Calculated properties

Crystal, Symmetry, Case, Functional, Remark, Result, experimental value
LiBSe2, P3m1, "(11-20) surface, 8.8 Å film", DFT-LDA, -, E_vac − E_CBM 3.40 eV, -
IrMn3, -, "film, in (0001) orientation,, about 8 Å thick, with Al for the outermost Mn", DFT (PBE), -, avg. NN distance r_NN 2.484 Å; z_max − z_min of the atomic positions 6.498 Å; distance from a substituent to the closest unsubstituted atom of the slab 2.589 Å, -
GeNi2Si, "P21/m, No. 11", "(010) face, 3.4 Å film", DFT (PBE), -, E_vac − E_F 4.54 eV, -
Cu4ScY3, "Im-3m, No. 229", "neutral point defect V_Sc, 32-atom cell", DFT (PBE), -, average outward relaxation of the first-neighbor shell around the defect 0.269 Å; max. displacement of host atoms 0.269 Å, -
BiSbSeTe2, "R3m, No. 160", "two-dimensional (2D) nanosheet, 3 layers", HSE06@PBE, -, calculated minimum direct band gap 0.511 eV, -
FeSi-type SbZr, -, "(001) face, 5.6 Å film", r2SCAN meta-GGA, -, average DOS within approximately ±0.4 eV of the Fermi level 0.490 states/eV per atom, -
Hf2Zr2C3N, R-3m, -, r2SCAN meta-GGA, -, average DOS within approximately ±0.4 eV of the Fermi level 0.145 states/eV per atom, -
Al2BGaP4, "Pmm2, No. 25", "point defect Si_B, 1 in 4", PET-MAD-S 1.6 (machine-learned potential), -, substitution energy E_sub -0.99 eV, -
CuMn4, "R-3m, No. 166", "(10-11) face, 4.2 Å film", DFT (PBEsol), doubtful, surface energy 3.16 J m⁻², -
cubic GaP, -, "(110) face, 15.6 Å film", DFT (PBEsol), doubtful: it includes the strain energy of another functional's geometry, surface energy 0.91 J m⁻², "surface energy = 1.9 J/m² (zinc-blende, (110) face)"
IrNa4O4, "I4/m, No. 87", -, SevenNet-0 (machine-learned potential), -, V/N 14.2 Å³/atom, -
Ge3N8Si3, "R3, No. 146", "neutral point defect N_i, 28-atom cell", DFT (PBEsol), -, max. displacement of host atoms 0.715 Å, -
SSb2SeTe, "R3m, No. 160", -, r2SCAN+D4, -, m_e* 0.14 m0, -
BiCl4Li, "C2/m, No. 12", "two-dimensional (2D) nanosheet, 2 layers", DFT-LDA, -, valence band maximum below the vacuum level 7.53 eV, -
Al6BGaP8, "P-42m, No. 111", "neutral point defect V_P (next to 1 B), 32-atom cell, from the pure elements", PBEsol+D3(BJ), doubtful: it includes the strain energy of another functional's geometry, formation energy E_f 3.62 eV, -
scheelite SrWO4, I41/a, "(001) surface, 11.8 Å film", HSE06@PBE, -, valence band maximum below the vacuum level 8.40 eV, -